Crystal  Space group  System  Theory  Result
La3Pd2Si2N3  I4/mmm  (100) surface, 5.8 Å film  DFT (PBEsol)  density of states within about 0.2 eV of the Fermi level 0.400 states/eV per atom
(0 0 1) scheelite-type DyVO4 surface  -  5.6 Å thick film  SCAN+rVV10  electron affinity 5.54 eV